Calculated properties

formula; system; functional; remark; result
the gas-phase ion-pair formation e⁻ + Mo(NtBu)F2 → Mo(NtBu)F⁺ + F⁻ + e⁻; -; r²SCAN-D4//ωB97X-D3(BJ); not checked against measurements; thermochemical threshold energy at 0 K 9.52 eV
non-crystalline Al2O3 on the (-201) plane of beta-phase Ga2O3; "Ga atom (bonded to 4 O at 1.77 to 2.08 Å; 5.0 Å from the defect's centre; 0.2 Å into the β-Ga2O3 from the interface) at an O vacancy with added H (charge +3; 4.6 Å into the β-Ga2O3 from the interface) in a stack"; PBEsol ΔSCF on HSE06 geometries; "atoms' shifts narrowly missed their lab check; one small model of the interface; the glass has partly ordered; includes a wider rearrangement of the stack; atoms move off their sites; the passivant doesn't stay bonded at the defect"; "core-level Ga 2p binding-energy shift (relative to the mean line inside the β-Ga2O3 without the defect) 0.97 eV; initial-state part of the Ga 2p shift (relative to the mean line inside the β-Ga2O3 without the defect) 1.12 eV; final-state (screening) part of the Ga 2p shift (relative to the mean line inside the β-Ga2O3 without the defect) -0.15 eV"
gas-phase dissociative electron attachment e⁻ + Si(iPr)F2 → Si(iPr)F + F⁻; -; B2GP-PLYP-D3(BJ)//ωB97X-D3(BJ); not checked against measurements; thermochemical threshold energy at 0 K 1.89 eV
the gas-phase dissociative electron attachment e⁻ + SF → S⁻ + F; -; r²SCAN-D4//ωB97X-D3(BJ); not checked against measurements; thermochemical threshold energy at 0 K 1.59 eV